Calculated properties

Calculations on NiSi [Pmmn, No. 59] with r²SCAN+rVV10 yield a power reflection coefficient at 589 nm of 51.77 %, a RI at 589 nm of 3.346, a 589 nm extinction coefficient of 2.977, a RI at 193 nm of 1.903 and a 193 nm extinction coefficient of 2.673. Measurements on NiSi (Pnma) find a refractive index of 1.167 (at 213.8 nm, polycrystalline film).

With GGA-PBEsol, we obtain for Mg4ScAg5 [P4/mmm] a power reflection coefficient at 589 nm of 68.17 %, a RI at 589 nm of 1.851, a 589 nm extinction coefficient of 3.889, a RI at 193 nm of 0.827 and a 193 nm extinction coefficient of 1.505.

With GGA-PBEsol, we obtain for Os<sub>2</sub>PO<sub>5</sub> [I4<sub>1</sub>/amd, No. 141] (remark: doubtful) a power reflection coefficient at 589 nm of 28.80 % and a RI at 589 nm of 2.718.

Calculations on Hf6Ga2Ge [P4/mmm] with GGA-PBEsol yield a power reflection coefficient at 589 nm of 55.53 %, a RI at 589 nm of 3.468, a RI at 193 nm of 1.426 and a 193 nm extinction coefficient of 2.177.

With rev-vdW-DF2, we obtain for GeOTe [P2<sub>1</sub>/m, No. 11] a power reflection coefficient at 589 nm of 41.76 %, a RI at 589 nm of 2.709, a 589 nm extinction coefficient of 2.202, a RI at 193 nm of 1.445 and a 193 nm extinction coefficient of 1.982.

Calculations on HfRhIn<sub>5</sub> [P4/mmm, No. 123] (at 2 GPa) with r²SCAN-L yield a power reflection coefficient at 589 nm of 54.77 %, a RI at 589 nm of 3.267, a 589 nm extinction coefficient of 3.269, a RI at 193 nm of 0.784 and a 193 nm extinction coefficient of 2.404.

Calculations on ZrTi2Mo [P4/mmm] with r²SCAN yield a power reflection coefficient at 589 nm of 56.76 %, a RI at 589 nm of 3.247, a 589 nm extinction coefficient of 3.464, a RI at 193 nm of 0.810 and a 193 nm extinction coefficient of 2.187.

Calculations on NbMo2CrN4 [P3m1] with v2-sregTM yield a power reflection coefficient at 589 nm of 55.84 %, a RI at 589 nm of 2.726, a 589 nm extinction coefficient of 3.287, a RI at 193 nm of 2.334 and a 193 nm extinction coefficient of 1.730.